1. reaction Ru(dmpd)2* → Ru(dmpd)* + dmpd* on Ru(0001) precovered with 3.8 NH per nm², 1.59 nm² cell, dmpd: 2,4-dimethylpentadienyl: harmonic transition-state theory on r2SCAN+rVV10//rev-vdW-DF2 (remark: the same calculation in rev-vdW-DF2 missed its lab check on clean surfaces' barriers; the path may rise further; only an estimate, as no saddle converged; may be too fast, as any rise to the separated fragments isn't counted) log10(kf/s⁻¹) at 200 °C 8.8, log10(kf/s⁻¹) at 300 °C 9.3, log10(kf/s⁻¹) at 400 °C 9.7
2. reaction Ir(MeCp)(chd)* → Ir(MeCp)* + chd* on Ir(111) precovered with 5.6 CO per nm², 1.61 nm² cell, chd: 1,3-cyclohexadiene: harmonic transition-state theory on optB88-vdW//rev-vdW-DF2 (remark: the same calculation in rev-vdW-DF2 missed its lab check on clean surfaces' barriers; includes a transfer of charge that depends on the cell, and is probably overstated; DFT didn't follow the whole path; may be too fast, as any rise to the separated fragments isn't counted) log10(kf/s⁻¹) at 200 °C 3.7, log10(kf/s⁻¹) at 300 °C 5.2, log10(kf/s⁻¹) at 400 °C 6.2
3. CH2CH* dissociation into CH2* and CH* on Rh(100): harmonic transition-state theory on rev-vdW-DF2 (remark: this method missed its lab check on barriers) log10(kf/s⁻¹) at 200 °C 1.5, log10(kf/s⁻¹) at 300 °C 3.6, log10(kf/s⁻¹) at 400 °C 5.0, log10(k_rev/s⁻¹) at 300 °C, per site at unit coverages -1.0
4. loss of one H atom from adsorbed SiH3CH2CHCH2 to the Co/Si-terminated CoSi2(110) surface, leaving SiH2CH2CHCH2* and H*: harmonic transition-state theory on RPBE//rev-vdW-DF2 (remark: it probably has a faster way to split; the saddle is mainly another motion than the bond's breaking) log10(kf/s⁻¹) at 200 °C 5.0, log10(kf/s⁻¹) at 300 °C 6.3, log10(kf/s⁻¹) at 400 °C 7.2, log10(k_rev/s⁻¹) at 300 °C, per site at unit coverages 3.8, log10 of the probability of reaction per surface impingement from the gas at 300 °C -7.7
5. reaction Hf(HN(CH3)2)(N(CH3)2)3(NH)* → Hf(N(CH3)2)3(NH)* + HN(CH3)2* on Hf/N-terminated HfN(100): harmonic transition-state theory on r2SCAN+rVV10//rev-vdW-DF2 (remark: the same calculation in rev-vdW-DF2 missed its lab check on barriers; no saddle was found on the path) log10(kf/s⁻¹) at 200 °C 6.3, log10(kf/s⁻¹) at 300 °C 7.7, log10(kf/s⁻¹) at 400 °C 8.6, log10(k_rev/s⁻¹) at 300 °C, per site at unit coverages 1.3
6. reaction ZrCpCl* → Zr(Cp)* + Cl* on Al-terminated D023-ZrAl3(110): harmonic transition-state theory on rev-vdW-DF2 (remark: this method missed its lab check on barriers) log10(kf/s⁻¹) at 200 °C 7.4, log10(kf/s⁻¹) at 300 °C 8.4, log10(kf/s⁻¹) at 400 °C 9.1, log10(k_rev/s⁻¹) at 300 °C, per site at unit coverages 7.4
7. decomposition of surface-bound (CH3)3CNH2 to surface-bound CH3C(CH2)(CH3)NH2 and H on Mo(110) with 3.6 coadsorbed N(CH3)2 per nm², 1.12 nm² cell: harmonic transition-state theory on r2SCAN+rVV10//rev-vdW-DF2 (remark: the same calculation in rev-vdW-DF2 missed its lab check on clean surfaces' barriers; the layer rearranges into a higher form than its reference, and a lower one may exist; may be too fast, as any rise to the separated fragments isn't counted) log10(kf/s⁻¹) at 200 °C 5.3, log10(kf/s⁻¹) at 300 °C 6.6, log10(kf/s⁻¹) at 400 °C 7.4, decadic logarithm of the reactive sticking coefficient at 300 °C in the absence of blocking by the layer -9.1
8. elementary step CH3CCHC(CH2)O* → CH2CCHC(CH2)O* + H* on the Al/Cu-terminated η2-CuAl(001) surface, with cell axes ordered b < c < a: harmonic transition-state theory on rev-vdW-DF2 (remark: this method missed its lab check on barriers) log10(kf/s⁻¹) at 200 °C -0.7, log10(kf/s⁻¹) at 300 °C 1.5, log10(kf/s⁻¹) at 400 °C 3.1, log10(k_rev/s⁻¹) at 300 °C, per site at unit coverages 4.2
9. bond-breaking step SiH3CH3* → CH3* + SiH3* on the Mo/Si-terminated (110) slab of tetragonal MoSi2: harmonic transition-state theory on optB88-vdW//rev-vdW-DF2 (remark: the same calculation in rev-vdW-DF2 missed its lab check on barriers) log10(kf/s⁻¹) at 200 °C -0.2, log10(kf/s⁻¹) at 300 °C 1.9, log10(kf/s⁻¹) at 400 °C 3.4, log10(k_rev/s⁻¹) at 300 °C, per site at unit coverages 6.9, log10 of the probability of reaction per surface impingement from the gas at 300 °C -3.4
10. reaction Al(CH3CH(CH2)CH3)2(Me-amd)* → Al(CH3CH(CH2)CH3)(Me-amd)* + CH3CH(CH2)CH3* on Al-terminated Ni2Al3(10-11), Me-amd: N,N'-dimethylacetamidinate: harmonic transition-state theory on r2SCAN+rVV10//rev-vdW-DF2 (remark: the same calculation in rev-vdW-DF2 missed its lab check on barriers; the barrier may be too low, as DFT didn't follow the whole path) log10(kf/s⁻¹) at 200 °C 8.3, log10(kf/s⁻¹) at 300 °C 9.0, log10(kf/s⁻¹) at 400 °C 9.6, log10(k_rev/s⁻¹) at 300 °C, per site at unit coverages -1.0, log10 of the probability of reaction per surface impingement from the gas at 300 °C 0.0
11. reaction Al(CH3CH(CH2)CH3)2(dmap)* → Al(CH3CH(CH2)CH3)2* + dmap* on Al/Cu-terminated θ-CuAl2(101), dmap: 1-dimethylamino-2-propoxide: harmonic transition-state theory on rev-vdW-DF2 (remark: this method missed its lab check on barriers; the surface itself rearranges; DFT didn't follow the whole path) log10(kf/s⁻¹) at 200 °C 2.2, log10(kf/s⁻¹) at 300 °C 4.2, log10(kf/s⁻¹) at 400 °C 5.5, log10(k_rev/s⁻¹) at 300 °C, per site at unit coverages 3.3, log10 of the probability of reaction per surface impingement from the gas at 300 °C -0.8
12. loss of one Cl atom from adsorbed RuCl(CO)3 to the Al/Ru-terminated RuAl(110) surface, leaving Ru(CO)3* and Cl*: harmonic transition-state theory on r2SCAN+rVV10//rev-vdW-DF2 (remark: the same calculation in rev-vdW-DF2 missed its lab check on barriers; the slab's lower magnetic state isn't used) log10(kf/s⁻¹) at 200 °C 7.1, log10(kf/s⁻¹) at 300 °C 8.3, log10(kf/s⁻¹) at 400 °C 9.1, log10(k_rev/s⁻¹) at 300 °C, per site at unit coverages 9.3
13. the reaction SiH3CH3* → SiH2CH3* + H* on Ni/Si-terminated NiSi(111) precovered with 1.9 (EtCp) per nm², 1.54 nm² cell: harmonic transition-state theory on RPBE//rev-vdW-DF2 (remark: no saddle was found on the path; the reactant is unbound in this method, so this means little) log10(kf/s⁻¹) at 200 °C 13.0, log10(kf/s⁻¹) at 300 °C 13.1, log10(kf/s⁻¹) at 400 °C 13.1
14. MoOCl4(ads) → MoOCl3(ads) + Cl(ads) on Mo3Si(110) (Si termination, H precoverage 14.8 nm⁻²), 1.35 nm² cell: harmonic transition-state theory on optB88-vdW//rev-vdW-DF2 (remark: the same calculation in rev-vdW-DF2 missed its lab check on clean surfaces' barriers; the layer rearranges into a higher form than its reference, and a lower one may exist; it may split as it lands; the saddle has no imaginary mode on a rigid slab; may be too fast, as any rise to the separated fragments isn't counted) log10(kf/s⁻¹) at 200 °C 10.5, log10(kf/s⁻¹) at 300 °C 10.9, log10(kf/s⁻¹) at 400 °C 11.2
15. surface decomposition of COOH* to CO2* + H* on the Al termination of NiAl(100): harmonic transition-state theory on RPBE//rev-vdW-DF2 log10(kf/s⁻¹) at 200 °C 4.0, log10(kf/s⁻¹) at 300 °C 5.5, log10(kf/s⁻¹) at 400 °C 6.6, log10(k_rev/s⁻¹) at 300 °C, per site at unit coverages -2.4
16. chlorine transfer to the surface (Ti(CH3)Cl3* → Ti(CH3)Cl2* + Cl*) on Si-terminated C54-TiSi2(111) with an initial I adatom density of 5.9 nm⁻², 1.36 nm² cell: harmonic transition-state theory on r2SCAN+rVV10//rev-vdW-DF2 (remark: the same calculation in rev-vdW-DF2 missed its lab check on clean surfaces' barriers; an adsorbed state may be short-lived; the layer has a lower arrangement that the search missed; may be too fast, as any rise to the separated fragments isn't counted) log10(kf/s⁻¹) at 200 °C 7.9, log10(kf/s⁻¹) at 300 °C 8.6, log10(kf/s⁻¹) at 400 °C 9.0